| Crystal | Space group | System | Theory | Remark | Result |
|---|---|---|---|---|---|
| indium monophosphide | F-43m | V_P at the In core of the full 60° dislocation, Burgers vector 1/2⟨110⟩, line along ⟨110⟩, glide plane (111), core structure: glide set, with a 5/7 ring and a single period, one defect per 16.7 Å of line | HSE06 on r2SCAN geometries | the same calculation in r2SCAN missed its lab check in Si; includes the potential of a charged line, which depends on the cell | binding energy to the dislocation (positive if they attract, charge +1) 1.02 eV; binding energy to the dislocation (positive if they attract, charge -1) 1.78 eV |
| platinum | Fm-3m | Si_Pt at the 60° 1/2⟨110⟩ dislocation, slip vector 1/2⟨110⟩ on (111), line sense along ⟨110⟩, one defect per 8.3 Å of dislocation length | DFT-PBEsol | the same calculation in r2SCAN missed its lab check in other metals | binding energy to the dislocation (positive if they attract) 0.79 eV |
| gallium monoarsenide | F-43m | substitutional B on the Ga site at the As-core 30° Shockley partial, Burgers vector 1/6⟨112⟩, line along ⟨110⟩, glide plane (111), core structure: glide set, with its core atoms paired along the line, one defect per 16.0 Å of line | HSE06 on r2SCAN geometries | the same calculation in r2SCAN missed its lab check in Si | binding energy to the dislocation (positive if they attract, Fermi level 0.12 eV above the valence band) 0.33 eV; binding energy to the dislocation (positive if they attract, Fermi level 0.93 eV above the valence band) 0.33 eV |
| elemental silicon | Fd-3m | Ru dopant on the Si lattice site at the positive (interstitial) Frank partial, Burgers vector 1/3⟨111⟩, line along ⟨110⟩, fault plane (111), core structure: 5/7 ring, with every atom fourfold, one defect per 15.4 Å of line | DFT-r2SCAN | this method missed its lab check | binding energy to the dislocation (positive if they attract, charge 0) 0.99 eV |
| carborundum | P63mc | interstitial Si atom at an edge-type threading dislocation (a-type), polytype 4H, 1/3⟨11-20⟩(1-100) slip system, ξ = [0001], minimum-energy core among those found, linear defect density of 1 per 10.1 Å | DFT-r2SCAN | this method missed its lab check in Si; may not be converged with the cell's size; a better reconstructed core would probably bind less; may include the metastable core's own relaxation | binding energy to the dislocation (positive if they attract, Fermi level at mid-gap, charge 0 at the core and +2 in the bulk) 10.68 eV; binding energy to the dislocation (positive if they attract, charge +2) 9.24 eV; binding energy to the dislocation (positive if they attract, charge +1) 11.22 eV; binding energy to the dislocation (positive if they attract, charge 0) 11.68 eV |
| carbon | Fd-3m | Al substituting for C at the Lomer dislocation, Burgers vector 1/2⟨110⟩, line along ⟨110⟩, glide plane (001), core structure: 5/7 ring, one defect per 10.1 Å of line | DFT-r2SCAN | this method missed its lab check in Si; the crystal between the cell's cores is strongly sheared | binding energy to the dislocation (positive if they attract, Fermi level 0.05 eV above the valence band) 6.00 eV; binding energy to the dislocation (positive if they attract, Fermi level 3.5 eV above the valence band) 6.00 eV |
| metallic silver | Fm-3m | F on an interstitial site at the 90° (edge) 1/2⟨110⟩ dislocation, slip vector 1/2⟨110⟩ on (111), line sense along ⟨112⟩, one defect per 9.9 Å of dislocation length | r2SCAN on PBEsol geometries | this method missed its lab check | binding energy to the dislocation (positive if they attract) 0.66 eV |
| zinc monoxide | P63mc | O vacancy at the threading screw (c-type) dislocation, pure screw, b = [0001] along its own line, minimum-energy core found, single defect in a cell 10.4 Å long along the line | HSE06 on r2SCAN geometries | the same calculation in r2SCAN missed its lab check in Si | binding energy to the dislocation (positive if they attract, charge +2) 2.64 eV; binding energy to the dislocation (positive if they attract, charge 0) 1.69 eV |
| zinc telluride | F-43m | interstitial hydrogen at the 30° Shockley partial with an tellurium core, dislocation with b = 1/6⟨112⟩ and u = ⟨110⟩ on the (111) slip plane, lowest-energy core found, one defect per 17.3 Å of dislocation | DFT-r2SCAN | this method missed its lab check in Si; includes the potential of a charged line, which depends on the cell | binding energy to the dislocation (positive if they attract, charge +1) 1.39 eV; binding energy to the dislocation (positive if they attract, charge -1) 0.13 eV |
| aluminum monophosphide | F-43m | substitutional Zn on the Al site at the P-core 30° Shockley partial, Burgers vector 1/6⟨112⟩, line along ⟨110⟩, glide plane (111), core structure: glide set, with its core atoms paired along the line, one defect per 15.5 Å of line | DFT-r2SCAN | this method missed its lab check in Si; the clean dislocation would itself be charged; includes the potential of a charged line, which depends on the cell | binding energy to the dislocation (positive if they attract, charge -1) 0.42 eV |
| aluminium antimonide | F-43m | C_Sb at the Sb core of the 30° Shockley partial dislocation, Burgers vector 1/6⟨112⟩, line along ⟨110⟩, glide plane (111), core structure: glide set, with its core atoms paired along the line, one defect per 17.5 Å of line | HSE06 on r2SCAN geometries | the same calculation in r2SCAN missed its lab check in Si; includes the potential of a charged line, which depends on the cell | binding energy to the dislocation (positive if they attract, Fermi level 0.14 eV above the valence band) 0.75 eV; binding energy to the dislocation (positive if they attract, Fermi level 1.01 eV above the valence band) 0.75 eV |
| aluminium nitride | P63mc | interstitial Be atom at an edge-type threading dislocation (a-type), Burgers vector 1/3⟨11-20⟩, line along [0001], glide plane (1-100), core structure: 4 ring, one defect per 10.0 Å of line | DFT-r2SCAN | this method missed its lab check in Si; the clean core has a lower form, which was corrected for | binding energy to the dislocation (positive if they attract, Fermi level 0.56 eV above the valence band) 2.56 eV; binding energy to the dislocation (positive if they attract, Fermi level 3.09 eV above the valence band) 6.23 eV |
| zinc monosulfide | F-43m | Cu_Zn at the Zn core of the 30° Shockley partial dislocation, Burgers vector 1/6⟨112⟩, line along ⟨110⟩, glide plane (111), core structure: glide set, unreconstructed, one defect per 15.2 Å of line | dielectric-dependent r2SCAN hybrid on r2SCAN geometries | the same calculation in r2SCAN missed its lab check in Si; includes the potential of a charged line, which depends on the cell | binding energy to the dislocation (positive if they attract, charge -1) 1.15 eV |
| gallium(III) antimonide | F-43m | substitutional Ge on the Sb site at the Ga-core 30° Shockley partial, Burgers vector 1/6⟨112⟩, line along ⟨110⟩, glide plane (111), core structure: glide set, with its core atoms paired along the line, one defect per 17.3 Å of line | dielectric-dependent r2SCAN hybrid on r2SCAN geometries | the same calculation in r2SCAN missed its lab check in Si; only the best place tried, as it's hardly bound or is repelled; includes the potential of a charged line, which depends on the cell; an electronic state is unsure | binding energy to the dislocation (positive if they attract, charge -1) -0.04 eV |
| Mo | Im-3m | Ni on Mo's site at the ⟨100⟩ edge dislocation, Burgers vector ⟨100⟩, line along ⟨011⟩, glide plane (011), one defect per 8.9 Å of line | DFT-PBEsol | the same calculation in r2SCAN missed its lab check in other metals | binding energy to the dislocation (positive if they attract) 2.07 eV |
| elemental tantalum | Im-3m | Ni_Ta at the 1/2⟨111⟩ edge dislocation, slip vector 1/2⟨111⟩ on (110), line sense along ⟨112⟩, one defect per 8.0 Å of dislocation length | RPBE on PBEsol geometries | the same calculation in r2SCAN missed its lab check | binding energy to the dislocation (positive if they attract) 0.81 eV |